Computed values

Within transition-state theory on HSE06-D3(BJ)//r2SCAN+rVV10 with a CCSD(T) cluster correction, the reaction O-Si(SiCl3)Cl2* + H2O2 → O-Si(SiCl3)Cl(OOH)* + HCl (co-reactant's ligand exchange; following O-H* + Si2Cl6 → O-Si(SiCl3)Cl2* + HCl; the grafted Si is bonded to one O of the surface; SiCl3 = trichlorosilyl) on α-cristobalite SiO2(101) with 4.9 single silanols per nm² (1.63 nm² cell) (remark: r2SCAN+rVV10 missed its lab check on barriers) is found to have a log10 of the rate constant of crossing the barrier in s⁻¹ (from the adsorbed state, 300 °C) of 3.2 and a log10 of the rate constant of crossing the barrier in s⁻¹ (from the adsorbed state, 400 °C) of 4.5. The etch step (*N)2(*NH)Sn(NH2) + HCl(g) → (*N)2(*NH)SnCl + NH3(g) (HCl replacing NH2; Sn in place of the reacting Si atom) on β-Si3N4(0001) with 6.0 NH2 and 6.0 NH per nm² (1.50 nm² cell) was studied in transition-state theory on rev-vdW-DF2//r2SCAN+rVV10 (remark: r2SCAN+rVV10 missed its lab check on barriers; a higher saddle may lie on the way; the saddle covers only a later part of the step), where its log10 of the rate constant of crossing the barrier in s⁻¹ (from the start of the path, 25 °C) equals 10.7 and its log10 of the rate constant of crossing the barrier in s⁻¹ (from the start of the path, 250 °C) equals 11.8.